DFT results

rev-vdW-DF2 gives LuTiB<sub>4</sub> (Immm, No. 71) (remark: doubtful: it includes the strain energy of another functional's geometry) a formation energy referenced to the P6/mmm phases of LuB<sub>2</sub> and TiB<sub>2</sub> of 60.80 meV atom⁻¹.